OH-terminated α-cristobalite SiO2(101) bearing 4.9 single Si–OH groups per square nanometer, C atom (in C10H25HfN2O; bonded to 3 H and N; C-N 1.45 Å) of the adsorbed product of the step O-Hf(NEtMe)3* + tBuOH → O-Hf(NEtMe)2(OtBu)* + HNEtMe (earlier: Hf(NEtMe)4 binds at O-H and loses NEtMe as HNEtMe), surface concentration Γ = 0.61 nm⁻² by HSE06 ΔSCF on r2SCAN+rVV10 geometries (remark: not checked against measurements; the product may have lower forms) -> carbon 1s core-electron binding-energy shift relative to C bonded to 3 H and N in gaseous Hf(NEtMe)4, averaged over 4 such atoms 0.13 eV